Simulation summary

Task: estimate the LDA result for a (11-20) slab of Al3NiPd in P3m1 (8.1 Å film).
Answer: specific surface energy 1.76 J/m²

Q: What does GGA-PBE give for hafnium orthosilicate in Cmmm?
A: The unit-cell edge length a is 6.377 Å, the unit-cell parameter b is 6.579 Å and the c-axis lattice parameter is 2.980 Å.

Q: What does GGA-PBEsol give for substitutional C on the N site (site 3 of 3) in ordered Hf0.6Zr0.4N in Immm (10% C) (remark: doubtful: the k-mesh, or the interpolation on it, may be too coarse)?
A: The DOS within ~0.4 eV of EF is 0.283 states/eV per atom.

Task: estimate the LDA result for neutral As on the P site (site 1 of 3) in a sheet of ordered SiAs0.5P0.5 (36-atom cell) (remark: doubtful).
Answer: E_vac − E_VBM 5.85 eV

Q: What does GGA-PBEsol give for a neutral H interstitial in Li2ClBr in P4/mmm (32-atom cell, from the pure elements) (remark: doubtful: it includes the strain energy of another functional's geometry)?
A: The defect formation energy is 2.49 eV.

Task: estimate the r²SCAN result for a (001) slab of NiCoGeSi in P2_1/m (17.6 Å film).
Answer: specific surface energy 1.81 J/m²

Q: What does GGA-PBE give for Al7CuCa2 in Cmm2?
A: The DOS within ~0.4 eV of EF is 0.265 states/eV per atom.

Q: What does GGA-PBEsol give for double perovskite strontium magnesium molybdate in I4/m?
A: The E_form is -2.77 eV atom⁻¹.